Computed values

According to harmonic transition-state theory on r²SCAN+rVV10//rev-vdW-DF2, HCHO* → HCO* + H* on Ru(0001) precovered with 2.9 tmm nm⁻² (1.02 nm² cell, tmm: trimethylenemethane) (remark: the same calculation in rev-vdW-DF2 missed its lab check on clean surfaces' barriers; an adsorbed state may be short-lived) has a log10 of the backward rate constant in s⁻¹ (300 °C, per site at unit coverages) of 8.9. At the harmonic transition-state theory on optB88-vdW//rev-vdW-DF2 level, Ir(PF3)* dissociation to Ir* + PF3* on the Si-terminated (011) surface of IrSi, axes ordered b < a < c, with a precoverage of 16.5 Si per nm² (simulation cell of 1.57 nm² in the surface plane) (remark: the same calculation in rev-vdW-DF2 missed its lab check on clean surfaces' barriers; the surface itself rearranges; only an estimate, as no saddle converged) shows a log10 of the backward rate constant in s⁻¹ (300 °C, per site at unit coverages) of 7.3. According to harmonic transition-state theory on rev-vdW-DF2, cleavage of Si3H8* into SiH3SiH2SiH2* + H* on a NbSi2(10-12) slab terminated by Si and pre-covered by 7.8 CH3 per nm² (simulation cell of 1.53 nm² in the surface plane) (remark: this method missed its lab check on clean surfaces' barriers; the surface itself rearranges; an adsorbed state may be short-lived; may include a further rebuilding of the surface; getting through the layer probably has a higher barrier) has a log10 of the backward rate constant in s⁻¹ (300 °C, per site at unit coverages) of 11.1. According to harmonic transition-state theory on r²SCAN+rVV10//rev-vdW-DF2, the dissociation of adsorbed BH3 into BH2* and H* on Ir(211) bearing 1.6 hexafluoroacetylacetonate per nm² (1.82 nm² cell, hfac: hexafluoroacetylacetonate) (remark: the same calculation in rev-vdW-DF2 missed its lab check on clean surfaces' barriers; an adsorbed state may be short-lived; no saddle, as the path falls straight to the products; may be too fast, as any rise to the separated fragments isn't counted; a reactant or product has no intact minimum; further bonds break past the saddle) has a log10 of the backward rate constant in s⁻¹ (300 °C, per site at unit coverages) of 11.8. According to harmonic transition-state theory on RPBE//rev-vdW-DF2, loss of one O atom from adsorbed MoOCl3 to the surface, forming MoCl3* and O*, on Si-terminated Mo5Si3(110) (remark: the barrier may be far too high, as the path may not begin at the reactant's lowest pose) has a log10 of the backward rate constant in s⁻¹ (300 °C, per site at unit coverages) of -3.2 and a log10 of the reaction probability per collision from the gas (300 °C) of -0.1. At the harmonic transition-state theory on RPBE//rev-vdW-DF2 level, the bond-breaking step that turns adsorbed CH3CH(CH3)CH3 into adsorbed CH3CH(CH2)CH3 plus hydrogen adatom on Al/Ru-terminated RuAl(110) shows a log10 of the backward rate constant in s⁻¹ (300 °C, per site at unit coverages) of 8.3 and a log10 of the reaction probability per collision from the gas (300 °C) of -11.0. At the harmonic transition-state theory on rev-vdW-DF2 level, *Si2H6 + *I → *SiH3SiH2 + *HI over Si-terminated TiSi(210) (cell axes b < c < a) (remark: this method missed its lab check on barriers; only an estimate, as no saddle converged) shows a log10 of the backward rate constant in s⁻¹ (300 °C, per site at unit coverages) of 9.0. According to harmonic transition-state theory on RPBE//rev-vdW-DF2, the reaction AlCl2* → AlCl* + Cl* on Al/Co-terminated CoAl(110) precovered with 5.5 P per nm² (0.91 nm² cell) (remark: may include the slab's own magnetism; the saddle has no imaginary mode on a rigid slab; the surface itself rearranges) has a log10 of the backward rate constant in s⁻¹ (300 °C, per site at unit coverages) of 10.9. At the harmonic transition-state theory on r²SCAN+rVV10//rev-vdW-DF2 level, Al(CH3)2F* → Al(CH3)2* + F* on Rh(100) (remark: the same calculation in rev-vdW-DF2 missed its lab check on barriers; only an estimate, as no saddle converged; a reactant or product has no intact minimum) shows a log10 of the backward rate constant in s⁻¹ (300 °C, per site at unit coverages) of 7.9. According to harmonic transition-state theory on RPBE//rev-vdW-DF2, the decomposition of SiH3Cl* to SiH2Cl* + H* over silicon-terminated tetragonal MoSi2(112) with preadsorbed molybdenum (19.4 atoms/nm²) (simulation cell of 1.24 nm² in the surface plane) (remark: an adsorbed state may be short-lived; the path may rise further; only an estimate, as no saddle converged) has a log10 of the backward rate constant in s⁻¹ (300 °C, per site at unit coverages) of -8.3. According to harmonic transition-state theory on r²SCAN+rVV10//rev-vdW-DF2, the reaction Ti(N(CH3)2)3(Cp)* → Ti(CH3NCH2)(N(CH3)2)2(Cp)* + H* on Si/Ti-terminated C54-TiSi2(131) (axes a < b < c) (remark: the same calculation in rev-vdW-DF2 missed its lab check on barriers; a bond is so stretched that an adsorbate may be little more than its pieces; the barrier may be too low, as DFT didn't follow the whole path) has a log10 of the backward rate constant in s⁻¹ (300 °C, per site at unit coverages) of 0.8. At the harmonic transition-state theory on RPBE//rev-vdW-DF2 level, the surface reaction AlH(CH3)2(ads) → Al(CH3)2(ads) + H(ads) on Al/Ni-terminated NiAl(110) with 22.4 Ni adatoms per nm² (simulation cell of 0.94 nm² in the surface plane) (remark: an adsorbed state may be short-lived) shows a log10 of the backward rate constant in s⁻¹ (300 °C, per site at unit coverages) of 9.4. At the harmonic transition-state theory on r²SCAN+rVV10//rev-vdW-DF2 level, Ni adatom formation via Ni(CH3NC(CH3)NCH2)* → Ni* + CH3NC(CH3)NCH2* on the Al-terminated (10-11) face of Ni2Al3 (remark: the same calculation in rev-vdW-DF2 missed its lab check on barriers; the saddle has no imaginary mode on a rigid slab; a lower minimum than the products' lies just after the saddle) shows a log10 of the backward rate constant in s⁻¹ (300 °C, per site at unit coverages) of 4.7. At the harmonic transition-state theory on optB88-vdW//rev-vdW-DF2 level, the reaction Hf(CH3)2Cp2* → Hf(CH3)Cp2* + CH3* on Hf/N-terminated HfN(100) (remark: the same calculation in rev-vdW-DF2 missed its lab check on barriers) shows a log10 of the backward rate constant in s⁻¹ (300 °C, per site at unit coverages) of -0.5 and a log10 of the reaction probability per collision from the gas (300 °C) of -0.7. At the harmonic transition-state theory on RPBE//rev-vdW-DF2 level, the dissociation of adsorbed TaCl5 into adsorbed TaCl4 and Cl on the I-covered, Al-terminated Al3Ta(110) surface (4.3 I nm⁻²) (simulation cell of 1.4 nm² in the surface plane) (remark: the layer rearranges into a higher form than its reference, and a lower one may exist; an adsorbed state may be short-lived) shows a log10 of the backward rate constant in s⁻¹ (300 °C, per site at unit coverages) of 13.1. At the harmonic transition-state theory on optB88-vdW//rev-vdW-DF2 level, the reaction NiCl2* + Si* → NiCl* + SiCl* on Si-terminated NiSi2(111) precovered with 15.6 Si per nm² (1.15 nm² cell) (remark: the same calculation in rev-vdW-DF2 missed its lab check on clean surfaces' barriers; an adsorbed state may be short-lived; the surface itself rearranges; a lower path, on which other bonds change too, may exist; the path may rise further; only an estimate, as no saddle converged) shows a log10 of the backward rate constant in s⁻¹ (300 °C, per site at unit coverages) of 2.1.